First-principles data

crystal & symmetry & functional & crystallographic density Dx [g cm⁻³] & decomposition energy ΔEd (compound minus competing phases) [meV atom⁻¹] & atomisation energy per atom [eV atom⁻¹] & density of states at the Fermi level [per eV per atom] \\
\hline
monoclinic VCoY2N4 & C2/m, No. 12 & DFT (r2SCAN) & 6.08 & 18 & 5.91 & 0.09 \\